First-principles data

## hexagonal AlSe [P6₃/mmc]
AMSET without the carriers' screening of phonons (r²SCAN's bands fitted to HSE06's, with spin-orbit coupling) results
ratio of POP to total scattering rate for holes in the pristine crystal at T = 300 K: 71 %
ratio of the maximum p-type power factor along the best axis to the worst-axis power factor at the same carrier concentration (AMSET, 300 K): 7.2
p-type PF_max (AMSET, best axis, 300 K): 13.4 μW/(cm K²)
electrical conductivity σ computed with AMSET for 10¹⁹ cm⁻³ hole doping at 300 K: 57 S/cm
μ_p from AMSET at 300 K and 10¹⁹ holes/cm³: 35 cm2/V·s

## orthorhombic Si₂ON₂ [Cmc2₁]
r²SCAN results
static dielectric constant: 6
lab value: static permittivity 6.1 (orthorhombic, ceramic, sintered with Li2O additive)

## tetragonal Pb₂OF₂ [P4₂/nmc], gap: HSE06, wavelength: 589, thickness: 500
r²SCAN with spin-orbit coupling, by independent particles and with the shift to HSE06's gap, where absorption reaches 1 per μm results
remark: by direct transitions alone, 0.20 eV above the indirect gap
E(α = 1 μm⁻¹) with SOC: 3.90 eV

## tetragonal Ba₂HfS₄(001) [I4/mmm]
r²SCAN+rVV10 results
ionization potential: 4.7 eV